Calculated properties

RbIn3Br4 in Pmmn / r2SCAN+rVV10 / magnetic moment 0.00 μB/atom
Na2ThH6 in P-62m / r2SCAN meta-GGA / magnetic moment 0.00 μB/atom
ordered Cs2Cd0.5Zn0.5O2 in P21212 / r2SCAN meta-GGA / magnetic moment 0.00 μB/atom
Cr2UO9 in P-1 / r2SCAN+rVV10 / magnetic moment 0.00 μB/atom
BaIrP in P213 / r2SCAN+rVV10 / magnetic moment 0.00 μB/atom
SrCa2Ti2O7 in I4/mmm / r2SCAN meta-GGA / magnetic moment 0.00 μB/atom
Sr3BN3 in P4/mmm / r2SCAN meta-GGA / magnetic moment 0.00 μB/atom
Th3Sb in Pm-3m / GGA-PBE / magnetic moment 0.00 μB/atom
CdI2-type germanium diiodide in P-3m1 / optB86b-vdW / magnetic moment 0.00 μB/atom
Sc5C2O3 in I4/mmm / r2SCAN meta-GGA / magnetic moment 0.00 μB/atom
Zr2Au in I4/mmm / r2SCAN meta-GGA / magnetic moment 0.00 μB/atom
LaThN2 in R-3m / r2SCAN meta-GGA / magnetic moment 0.00 μB/atom
orthorhombic rubidium molybdate in Pnma / r2SCAN meta-GGA / magnetic moment 0.00 μB/atom
CeZrRe3Os in P-3m1 / GGA-PBE / magnetic moment 0.00 μB/atom
K2CdThO4 in P2/m / r2SCAN meta-GGA / magnetic moment 0.00 μB/atom
ZnAlF5 in Cmcm / r2SCAN meta-GGA / magnetic moment 0.00 μB/atom
Pt5Bi in C2/m / r2SCAN+rVV10 / magnetic moment 0.00 μB/atom
tin tungstate (SnWO4) in P213 / r2SCAN meta-GGA / magnetic moment 0.00 μB/atom
Tl2BaF4 in I4/mmm / r2SCAN+rVV10 / magnetic moment 0.00 μB/atom
CsNa3TiO4 in Cmcm / r2SCAN meta-GGA / magnetic moment 0.00 μB/atom
calcium nitride (Ca3N2) in R-3c / r2SCAN meta-GGA / magnetic moment 0.00 μB/atom
lanthanum tritelluride (LaTe3) in Cmcm / vdW-DF3-opt2 / magnetic moment 0.00 μB/atom
La2NiCuGa6 in P4mm / r2SCAN meta-GGA / magnetic moment 0.00 μB/atom
RhTaF8 in P-1 / r2SCAN+rVV10 / magnetic moment 0.00 μB/atom
LaCuZnAs2 in P3m1 / r2SCAN meta-GGA / magnetic moment 0.00 μB/atom
Li2ZnF4 in P4122 / r2SCAN meta-GGA / magnetic moment 0.00 μB/atom
Ru2AlGe2 in P4/mmm / r2SCAN meta-GGA / magnetic moment 0.00 μB/atom
L10 PtZn / GGA-PBE / magnetic moment 0.00 μB/atom
La2TeI2 in R-3m / vdW-DF-cx / magnetic moment 0.00 μB/atom
Li2MgO2 in P-3m1 / BEEF-vdW / magnetic moment 0.00 μB/atom
B33 HfNi / r2SCAN meta-GGA / magnetic moment 0.00 μB/atom
LiBaSb in Pnma / r2SCAN+rVV10 / magnetic moment 0.00 μB/atom